- rhombohedral Al<sub>4</sub>NPSb<sub>2</sub> (R3m): optB88-vdW electronic DOS in a window of about ±0.2 eV centered on the Fermi energy 0.143 states/eV per atom
- Lu2CrAl3 (P63/mmc): PBE largest local spin magnetic moment μ<sub>spin</sub> 2.710 μ_B
- hexagonal ZrSiC<sub>2</sub> (P-6m2): LDA softest optical mode frequency at q = 0 (negative if unstable) -382.0 cm-1
- rhombohedral HgIn (R-3m), +1.2% biaxial strain parallel to (0001): LDA (VWN) electronic DOS in a window of about ±0.2 eV centered on the Fermi energy 0.446 states/eV per atom, mean magnitude of the group velocity on the Fermi surface 12.15 10⁵ m/s
- B1 ScSb: LDA bulk modulus 78 GPa; vs experiment: bulk modulus 58 GPa
- cubic KPbCl<sub>3</sub> (Pm-3m): WC conduction-band effective mass 0.25 m₀
- orthorhombic ordered Hf<sub>0.5</sub>Zr<sub>0.5</sub>N (Pmmn): PET-MAD-S 1.6 (machine-learned potential) ΔE relative to the C2/m configuration -2.228 meV atom⁻¹
- monoclinic Zn<sub>6</sub>MoWN<sub>8</sub> (Pm), +1.5% biaxial strain parallel to (010): PBEsol (remark: doubtful) conduction-band effective mass 1.57 m₀
- Cd2Zn3SeTe4 (R3m), -2.4% uniaxial strain along [1-100]: PBEsol conduction-band effective mass 0.07 m₀
- monoclinic ZrTa<sub>5</sub>N<sub>6</sub> (C2/m): MACE-MPA-0 (machine-learned potential) softest optical mode frequency at q = 0 (negative if unstable) -81.42 cm-1
- Nb3W3Co6Ag (Cm), +4.5% shear strain between [010] and [001]: PBEsol electronic DOS in a window of about ±0.4 eV centered on the Fermi energy 1.103 states/eV per atom, E<sub>strain</sub> 8.263 meV atom⁻¹, τ 4.404 GPa
- stannite-type Cu<sub>2</sub>MnSnS<sub>4</sub>: PET-OMat-S (machine-learned potential) volume per atom 20.6 A^3/atom